monoclinic Ca5Se2I6 (C2/m, no. 12) was studied in rev-vdW-DF2 (remark: doubtful), where its hole mass (harmonic mean over directions) equals 1.909 m_e.

Within LDA, orthorhombic TiCl2 (titanium dichloride) (Fmm2, no. 42) (biaxially strained by +0.5% in the (010) plane) is found to have an energy relative to the unstrained cell of 0.380 meV/atom and a mean in-plane stress, positive in tension of 0.938 GPa.